DFT results

Within PET-OMAD-S (machine-learned potential), In2PAs in #156 is found to have a lowest Γ-point phonon frequency excluding acoustic modes (imaginary reported as negative) of 46.65 cm-1.
Within GGA-PBEsol, Co2ZrV2 in #139 is found to have a lowest Γ-point phonon frequency excluding acoustic modes (imaginary reported as negative) of 130.2 cm-1.
CuVAsO6 in Cc was studied in SevenNet-l3i5 (machine-learned potential), where its lowest Γ-point phonon frequency excluding acoustic modes (imaginary reported as negative) equals 71.04 cm-1.
Au2Ag3In3 in #25 was studied in MACE-MPA-0 (machine-learned potential), where its lowest Γ-point phonon frequency excluding acoustic modes (imaginary reported as negative) equals 22.08 cm-1.
Within GGA-PBEsol, CdZn3SeTe3 in #156 (at p = 4.5 GPa) is found to have a lowest Γ-point phonon frequency excluding acoustic modes (imaginary reported as negative) of 18.96 cm-1.
Within PET-MAD-S 1.6 (machine-learned potential), MoW2N3 in #190 is found to have a lowest Γ-point phonon frequency excluding acoustic modes (imaginary reported as negative) of 84.65 cm-1.
Within SevenNet-l3i5 (machine-learned potential), Mg2Cd2Se3Te in Pmm2 is found to have a lowest Γ-point phonon frequency excluding acoustic modes (imaginary reported as negative) of 36.06 cm-1.
TaNbAs2 in #44 was studied in GGA-PBEsol, where its lowest Γ-point phonon frequency excluding acoustic modes (imaginary reported as negative) equals 133.4 cm-1.